{"formula": "Ba7CaW8N24", "sg": "P1", "xc": "HSE06", "formation energy from the elements [eV per atom]": -0.58}
{"formula": "Er5In2Sb2", "sg": "Cmce", "xc": "r2SCAN+rVV10", "formation energy from the elements [eV per atom]": -0.92}
{"formula": "Be8Ge7CAs4P12", "sg": "P1", "xc": "r2SCANh", "formation energy from the elements [eV per atom]": -0.24}
{"formula": "Ti47AgIn16", "sg": "Cm", "xc": "r2SCAN", "formation energy from the elements [eV per atom]": -0.18}
{"formula": "Pd3Pt4Zn intermetallic", "sg": "C2/m, #12", "xc": "r2SCAN", "formation energy from the elements [eV per atom]": -0.20}
{"formula": "tricadmium tellurate (Cd3TeO6)", "sg": "R-3, #148", "xc": "HSE06", "formation energy from the elements [eV per atom]": -1.15}
{"formula": "strontium cadmium oxide (SrCdO2)", "sg": "Pnma, #62", "xc": "r2SCAN", "formation energy from the elements [eV per atom]": -2.12}
{"formula": "Ca3La2Ag3GaF18", "sg": "P1", "case": "no spin", "xc": "PBE0", "formation energy from the elements [eV per atom]": -3.26}
{"formula": "Zr5Ti7O24", "sg": "Pc", "xc": "HSE06", "formation energy from the elements [eV per atom]": -3.35}
{"formula": "gallium aluminum phosphide (Ga7AlP8)", "sg": "F-43m, #216", "xc": "r2SCAN", "formation energy from the elements [eV per atom]": -0.55}
{"formula": "nickel(IV) oxide (NiO2)", "sg": "Pa-3, #205", "xc": "r2SCAN", "formation energy from the elements [eV per atom]": -0.73}
{"formula": "calcium hafnium titanium oxide (Ca4Hf3TiO12)", "sg": "I4mm, #107", "xc": "r2SCAN+rVV10", "formation energy from the elements [eV per atom]": -3.53}
{"formula": "zinc nickel tin oxide (Zn7Ni8SnO16)", "sg": "R-3m, #166", "xc": "r2SCAN+U", "formation energy from the elements [eV per atom]": -1.31}
{"formula": "CuBe", "sg": "Pm-3m", "xc": "r2SCAN", "formation energy from the elements [eV per atom]": -0.11}
{"formula": "Cu2GeTe2S", "sg": "Cmc2_1, #36", "xc": "HSE06+D3", "formation energy from the elements [eV per atom]": -0.16}
{"formula": "Hg3ZnTe4", "sg": "I-42m", "xc": "HSE06+D3", "formation energy from the elements [eV per atom]": -0.28}
{"formula": "Bi2Ge3O9", "sg": "P6_3/m, #176", "xc": "HSE06", "formation energy from the elements [eV per atom]": -1.54}
{"formula": "LuInO3", "sg": "P63cm", "xc": "r2SCAN", "formation energy from the elements [eV per atom]": -2.82}
{"formula": "TaNi7 intermetallic", "sg": "P-6m2, #187", "xc": "r2SCAN", "formation energy from the elements [eV per atom]": -0.09}
{"formula": "lithium vanadyl arsenate (LiVO(AsO4))", "sg": "P2_1/m, #11", "xc": "r2SCAN+U", "formation energy from the elements [eV per atom]": -2.05}
{"formula": "Rh2O3(II)-type diiron trioxide", "measured": "Fe2O3 (R-3c): formation enthalpy = -824.2 kJ/mol", "xc": "r2SCAN+U", "formation energy from the elements [eV per atom]": -1.65}
{"formula": "lithium magnesium scandium oxide (LiMg6ScO8)", "sg": "P4/mmm, #123", "xc": "r2SCAN", "formation energy from the elements [eV per atom]": -3.04}
{"formula": "Sr7Ag8In(AsO4)8", "sg": "P1, #1", "xc": "HSE06", "formation energy from the elements [eV per atom]": -1.61}
{"formula": "3R beta-cuprous thiocyanate", "sg": "R3m, #160", "xc": "r2SCAN", "formation energy from the elements [eV per atom]": 0.14}
{"formula": "HfIrZn intermetallic", "sg": "Cmcm, #63", "xc": "r2SCAN", "formation energy from the elements [eV per atom]": -0.84}
{"formula": "TlBa8Ag7Te8F8", "sg": "I-4m2, #119", "xc": "r2SCAN+rVV10", "formation energy from the elements [eV per atom]": -2.19}
{"formula": "lanthanum indium nitride (La2InN)", "sg": "Cmcm, #63", "xc": "r2SCAN", "formation energy from the elements [eV per atom]": -1.07}
{"formula": "Ag2GeSeS2", "sg": "Cc", "xc": "r2SCAN+rVV10", "formation energy from the elements [eV per atom]": -0.25}
{"formula": "ScPd2Zn", "sg": "I4/mmm", "xc": "r2SCAN", "formation energy from the elements [eV per atom]": -0.81}
{"formula": "lead zirconium titanium oxide (Pb3ZrTi2O9)", "sg": "Pmm2, #25", "xc": "HSE06", "formation energy from the elements [eV per atom]": -2.42}
{"formula": "Y7Pt3 intermetallic", "sg": "P6_3mc, #186", "xc": "r2SCAN", "formation energy from the elements [eV per atom]": -0.89}
{"formula": "Ca2PF", "sg": "R-3m, #166", "xc": "r2SCAN", "formation energy from the elements [eV per atom]": -2.22}